First-principles data

## 4H-SiC in P63mc, interstitial Rh, 4H polytype, charge +1, spin 1, about C3v symmetry, nucleus: C with 4 Si at 1.85 to 2.04 Å and 1 Rh at 2.19 Å, 2.19 Å from the atom with the most spin, mean of 3 alike
HSE06 results
remark: the ground state is unsure
smallest-magnitude principal value of the ¹³C hyperfine tensor: 12.5 MHz
intermediate-magnitude principal value of the ¹³C hyperfine tensor: 12.8 MHz
largest-magnitude principal component of the carbon-13 HFC tensor: 21.3 MHz
core spin-polarisation contribution to the ¹³C Fermi contact term: -1.46 MHz